Simulation summary

Cu substituting for Ni in YNiSi (I41md) (1 in 10) was studied in PET-OMat-S (machine-learned potential), where its ΔE_sub equals 0.45 eV.

Within PBEsol, a Pt dopant on an Ag site (PtAg) (5-fold site) in trigonal disilver hydrogen phosphate (P3112) (1 in every 6 substituted) is found to have a ΔE_sub of 1.65 eV.

Within r²SCAN+SOC, As substituting for N in MoN2 (P-6m2) (1 in 36) is found to have a ΔE_sub of 3.73 eV.

An Au dopant on a Ni site (AuNi) in trigonal Al6Cu2AgNi (P3m1) (1 in every 4 substituted) was studied in BEEF-vdW (remark: doubtful: it includes the strain energy of another functional's geometry), where its ΔE_sub equals 1.24 eV.

Within PBEsol, Br substituting for Se (site 1 of 2) in MgAg2SiSSe3 (Cm) (1 in 12) is found to have a ΔE_sub of 0.68 eV.

Within PET-OMat-S (machine-learned potential), Bi substituting for Si (site 2 of 2) in CaSi3 (I4/mmm) (1 in 48) is found to have a ΔE_sub of 0.91 eV.

An Ir dopant on a Pb site (IrPb) in tetragonal lead diselenide (I4/mcm) (1 in every 8 substituted) was studied in r²SCAN-L, where its ΔE_sub equals 2.33 eV.

A Ni dopant on a Mg site (NiMg) in zinc-blende magnesium selenide (F-43m) (1 in every 27 substituted) was studied in PET-OMat-S+D3(BJ) (machine-learned potential), where its ΔE_sub equals 3.12 eV.

An Au dopant on a Zn site (AuZn) in trigonal ZnPdY (P31m) (1 in every 9 substituted) was studied in PBEsol, where its ΔE_sub equals -0.45 eV.

Within PBEsol, a substitutional Zr atom (ZrRu) in hexagonal close-packed elemental ruthenium (1 in every 36 substituted) is found to have a ΔE_sub of -0.14 eV.

A Te dopant on a Se site (TeSe) (site 7 of 8) in trigonal TiZr2HfSe8 (P3m1) (1 in every 32 substituted) was studied in rev-vdW-DF2 (remark: doubtful: it includes the strain energy of another functional's geometry), where its ΔE_sub equals 0.71 eV.

Within HSE06, an Ag dopant on a Pt site (AgPt) (site 1 of 3) in rhombohedral Pt10Na3Si5 (R32) (1 in every 20 substituted) is found to have a ΔE_sub of 0.62 eV.

A Zn dopant on a Ga site (ZnGa) in tetragonal Ga2Au2Y (I4/mmm) (1 in every 10 substituted) was studied in r2SCAN, where its ΔE_sub equals 0.14 eV.

A Co dopant on a Pt site (CoPt) (site 3 of 4) in monoclinic Pd3Pt4TiSi8 (Pm) (1 in every 8 substituted) was studied in PBEsol, where its ΔE_sub equals 0.49 eV.

Bi substituting for Te (site 2 of 2) in Zn4S3Te (R3m) (1 in 6) was studied in SevenNet-l3i5 (machine-learned potential), where its ΔE_sub equals 1.50 eV.

Within r2SCAN, Sb substituting for Ge (site 1 of 2) in Y8Ge5Te (I-4) (1 in 10) is found to have a ΔE_sub of -0.29 eV.